Calculations on a surface Rh atom (bonded to 9 Rh, and to Sn of the adsorbate; level with the adsorbate-free surface's top heavy atom) beside reacted Sn(NMe2)4 (split into C6H18N3Sn (on Rh) and C2H6N (on Rh)) on clean Rh(111) surface (adsorbate coverage of 1.01 per nm²) with PBEsol ΔSCF on r²SCAN+rVV10 geometries (remark: its lab check passed, but had no case like this; other products may be lower) yield a Rh 3d5/2 core-electron binding energy (CEBE) from EF on a scale anchored to one measured line of 306.98 eV and a ΔBE(Rh 3d5/2) vs. the substrate peak of -0.24 eV.